Calculated properties

| crystal | system | theory | remark | segregation energy from a substitutional site in bulk CuAl2 (negative if bound) (most stable site) [eV] |
|---|---|---|---|---|
| S substituting for Cu at the Σ5 (310)[001] symmetric tilt grain boundary in θ-CuAl2 | one solute atom per 0.91 nm² | DFT (PBEsol) | not checked against measurements; the solute relaxes over 1 Å off that site | -0.95 |